With r²SCAN, we obtain for the (001) surface of Pd8AuZn2 in C2/m (5.9 Å film) a work function of 4.62 eV.
Calculations on Sc3CrS6 in R-3 with r²SCAN yield a lattice constant a of 6.378 Å and a lattice constant c of 17.19 Å.
With HSE06+D3(BJ), we obtain for ZrSn3SSe7 in P1 a calculated widest gap near the Fermi level of 0.469 eV and a calculated gap between filled and empty levels of 0.469 eV.
Calculations on a (10-10) film of Hf2Co3Ge (about 9 Å thick (on the ordered crystal's own axes), with Cu for the outermost Co) with r²SCAN yield a density of states within about 0.2 eV of the Fermi level of 0.680 states/eV per atom.
With LDA, we obtain for the (101) surface of Cu2PSe4 in I-42m (9.7 Å film) a density of states within about 0.2 eV of the Fermi level of 0.796 states/eV per atom.
With HSE06, we obtain for Ti3InS6 in R-3 a density of states within about 0.4 eV of the Fermi level of 0.295 states/eV per atom.
With r²SCAN, we obtain for TlInAl2Po4 in I422 (remark: doubtful: the gap is so narrow that the bands may be inverted) a hole mass (harmonic mean over directions) of 0.395 m_e.
With PBEsol, we obtain for Ti6AlCdP in P-62c a volume of 16.3 Å³/atom.
Calculations on LiSiGeAs3 in Cc with HSE06 yield a volume of 22.2 Å³/atom.
With HSE06, we obtain for a (001) slab of FeCr2S4 in C2/m (5.1 Å film) a density of states within about 0.2 eV of the Fermi level of 0.333 states/eV per atom.
With OFR2, we obtain for a (001) thin film of Ni5GeAs2 (about 11 Å thick (on the ordered crystal's own axes)) a work function of 4.91 eV.
With r2SCAN+D3(BJ)-ATM, we obtain for ordered Ta0.2Nb0.8 in I4/m a density of states within about 0.2 eV of the Fermi level of 1.400 states/eV per atom.